Calculated properties

We ran r2SCAN on CaMg7Ag5 in Imm2 and found that its ρλ along the worst axis is 16.5 ×10⁻¹⁶ Ω m².

We ran r2SCAN on Cs2CaP4O12 in I-4 and found that its effective hole mass parallel to the ab plane is 32 m0 and its c-axis hole effective mass is 18 m0.

We ran r²SCAN+rVV10 on C16H26B2N2O8 in P1 and found that its modulus of rigidity is 8.0 GPa, its modulus of elasticity in tension is 20.7 GPa, its negative ratio of transverse to axial strain is 0.29, its density is 1.47 g/cm^3, its bulk modulus (K) is 14.1 GPa and its elastic anisotropy (universal index) is 4.5.

We ran r²SCAN+U on CaAg2NiF6 in Pmmn and found that its electric field gradient Vzz at Ni is -0.58 ×10²¹ V/m², its Ni-site field-gradient asymmetry parameter is 0.14, its modulus of the nickel nuclear quadrupole coupling e²Qq/h is 2.26 MHz and its highest ν_NQR(Ni) is 1.13 MHz.

We ran r²SCAN+rVV10 on Tl4Y3NpSe8 in R-3m and found that its band center ε_5f − E_VBM of occupied Np states is -0.51 eV, its number of electrons in occupied 4p states per Se atom is 4.6 and its band center ε_4p − E_VBM of occupied Se states is -2.80 eV.

We ran r2SCAN on CsTlZnF6 in Imma and found that its calculated energy band gap is 2.10 eV.

We ran r²SCAN+rVV10 on MgGeS3 in P21/c and found that its stiffness matrix element C46 is -1.0 GPa.

We ran r2SCAN on Mn3Co20B6 in Fm-3m and found that its average Bader charge of Mn is 0.71 e, its average Bader charge of Co is 0.05 e and its average Bader charge of B is -0.53 e.

When C21H13CdNO4 in P-1 is calculated with r²SCAN+rVV10, the bulk modulus (K) is 16.9 GPa.

When ordered Hf0.75Zr0.25C in Pm-3m is calculated with r2SCAN, the formation enthalpy is -1.06 eV/atom.

When Ta5RuRh4 in P4/mmm is calculated with r2SCAN (remark: metallic, and in good metals electrons carry most of the heat), the bulk-to-shear modulus ratio is 3.34, the longitudinal wave speed cL is 4.90 km s⁻¹, the transverse acoustic velocity is 2.26 km s⁻¹, the Debye velocity is 2.55 km s⁻¹, the θ_Debye is 303 K and the κL,min is 0.84 W/(m K).

When Ca2SnBr6 in R-3m is calculated with r²SCAN+rVV10, the formation energy relative to the convex hull is 19 meV atom⁻¹, the cohesive energy per atom is 3.66 eV/atom, the density is 3.83 g/cm^3 and the DFT+SOC formation energy is -1.784 eV/atom.

We ran r²SCAN+SOC on ScNi4Ag in F-43m and found that its total spin magnetisation (μ₀M_spin) is 0.20 T.

We ran r2SCAN on Y3PtIn3Sn2 in P-62m and found that its stiffness matrix element C11 is 96.0 GPa, its stiffness matrix element C12 is 70.7 GPa, its stiffness matrix element C13 is 45.9 GPa, its stiffness matrix element C33 is 133 GPa and its stiffness matrix element C44 is 45.0 GPa.

We ran r2SCAN on CrCo2Ir in P4/mmm and found that its total magnetic moment per atom is 0.19 Bohr magnetons per atom.

We ran r2SCAN on ScMn2GeC in Cmcm and found that its maximum spin moment within an atomic sphere is 2.40 μB and its E(best non-AM order) − E(best AM order) is -212 meV per magnetic atom.